First-principles data

Zr6AgAu (Pm-3, #200) | r2SCAN | density of states within about 0.2 eV of the Fermi level: 1.067 states/eV per atom
Cu2SnTe3 (Imm2), +1% biaxial strain in the (010) plane | r²SCAN+SOC | volume: 29.1 Å³ per atom
Hf2TiGe (Cmcm, #63) | PBEsol | volume: 18.0 Å³ per atom
COTe (R3m, #160) | rVV10 | elastic constant C33: 43.47 GPa | elastic constant C44: 3.54 GPa | Poisson's ratio (Hill average): 0.265
Sr2CdGeN (P21/m, #11), (001)-plane biaxial strain: -1% | r2SCAN | lattice constant a: 7.515 Å | lattice constant b: 3.799 Å | lattice constant c: 9.073 Å | density: 5.038 g/cm³ | mean distance to the nearest neighbour: 2.425 Å | shortest distance from Cd to its first shell of neighbours: 2.168 Å
Nb5Mn4Rh (P4/mmm, #123) | revTPSS | reflectance at 589 nm: 64.60 % | refractive index at 589 nm: 4.728 | extinction coefficient at 589 nm: 4.540 | refractive index at 193 nm: 0.773 | extinction coefficient at 193 nm: 2.852
BiRuO3 (Pm-3m, #221) | rev-vdW-DF2 | density of states within about 0.2 eV of the Fermi level: 0.761 states/eV per atom | spin polarisation near the Fermi level: -40.52 % | largest spin moment on one atom: 0.679 μB
neptunium(IV) bromide (I41/amd, #141) | sX-LDA | largest spin moment on one atom: 3.494 μB
MnRhZn6 (Fm-3m, #225) | vdW-DF-C09 | density of states within about 0.2 eV of the Fermi level: 0.489 states/eV per atom | spin polarisation near the Fermi level: -6.89 % | largest spin moment on one atom: 2.611 μB
Ni8CuAg (P4/m, #83), at the lattice parameters of Pt8CuAg | HSE06 | density of states within about 0.2 eV of the Fermi level: 0.327 states/eV per atom | spin polarisation near the Fermi level: -16.87 % | largest spin moment on one atom: 1.034 μB
CaTiIrAl (P4222, #93) | r2SCAN | energy relative to the F-43m order: 103.8 meV/atom
Co3Pt2Cu (C2/m, #12) | SCAN+rVV10 (remark: doubtful: it includes the strain energy of another functional's geometry) | formation energy: -0.13 eV per atom
Cd3PbSe4 (Pm-3m) | r2SCAN | density of states within about 0.2 eV of the Fermi level: 0.127 states/eV per atom | shear modulus (Hill average): 29.19 GPa | Young's modulus (Hill average): 75.81 GPa | elastic constant C11: 113.2 GPa | elastic constant C12: 37.40 GPa | elastic constant C44: 24.49 GPa
Mn5FeCo4 (P4/mmm) | r2SCAN (remark: doubtful) | elastic constant C13: 120.8 GPa | elastic constant C33: 261.4 GPa | elastic constant C44: 133.1 GPa | largest spin moment on one atom: 3.245 μB | Poisson's ratio (Hill average): 0.243 | longitudinal speed of sound in a polycrystal: 6.196 km/s
Fe3Ni7 (C2/m, #12), (001)-plane biaxial strain: +3% | PET-OMat-S (machine-learned potential) | energy relative to the unstrained cell: 18.03 meV/atom | mean in-plane stress, positive in tension: 8.311 GPa
TiNb2Ru4Al (R-3m), R-3m order with 50% unlike pairs | r2SCAN | formation energy: -0.63 eV per atom
La5Pb2O12 (C2/m, #12) | SevenNet-0 (machine-learned potential) (remark: without LO-TO splitting) | highest zone-center phonon frequency: 541 cm⁻¹
VWB4 (Pmmm), -2% uniaxial strain along [100] | r2SCAN | lattice constant a: 2.968 Å | lattice constant b: 3.146 Å | lattice constant c: 5.263 Å | density: 9.394 g/cm³ | mean distance to the nearest neighbour: 1.921 Å | shortest distance from W to its first shell of neighbours: 2.344 Å
YNiCu (Pmma) | TM | density of states within about 0.2 eV of the Fermi level: 0.653 states/eV per atom
NbAu2 (P6/mmm, #191), (11-20)-plane biaxial strain: -1.5% | HSE06 (remark: doubtful) | mean Fermi velocity: 8.734 10⁵ m/s
Ti2VS3Se3 (Cm, #8) | rev-vdW-DF2 | density of states within about 0.2 eV of the Fermi level: 0.435 states/eV per atom | spin polarisation near the Fermi level: 54.39 % | largest spin moment on one atom: 0.900 μB
ZrSnPt3Se10 (P3m1, #156), (0001)-plane biaxial strain: -0.8% | vdW-DF-C09 | computed band gap: 0.00 eV
IrSi2 (Fm-3m, #225) | MACE-MPA-0 (machine-learned potential) | volume: 15.7 Å³ per atom
Hf8Ru3Ni (P4/mmm, #123) | r2SCAN | bulk modulus: 151 GPa